Calculated properties

| Formula | Case | Functional | Remark | P 2p core-level binding energy shift relative to substitutional P on the Si site in charge state +1 [eV] |
|---|---|---|---|---|
| β-N4Si3 | carbon–phosphorus defect pair (CSi–PSi), charge +1, atom: P with 4 N at 1.55 to 1.69 Å, part of the defect | PBEsol ΔSCF on r²SCAN geometries | such values missed their lab check, which had only other elements | -1.00 |